Computed values

MnCo<sub>20</sub>Al<sub>2</sub>B<sub>7</sub> (Fm-3m) | r²SCAN | largest atom-resolved magnetic moment 3.53 μ_B | net magnetization 1.11 T | magnitude of the spin polarization at the Fermi level 6 % | energy change from FM to the most stable non-FM ordering 26 meV per magnetic atom
CoRuO3 (R3c) | r2SCAN+U | largest atom-resolved magnetic moment 2.49 μ_B | net magnetization 0.23 T | energy change from FM to the most stable non-FM ordering -35 meV per magnetic atom
CmPS<sub>3</sub> (P2<sub>1</sub>/c) | r2SCAN+rVV10 | largest atom-resolved magnetic moment 6.72 μ_B | net magnetization 0.00 T | energy change from FM to the most stable non-FM ordering -2 meV per magnetic atom
SrTi<sub>3</sub>O<sub>4</sub> (P2<sub>1</sub>/m) | r2SCAN+U | largest atom-resolved magnetic moment 0.43 μ_B | net magnetization 0.00 T | energy change from FM to the most stable non-FM ordering -3 meV per magnetic atom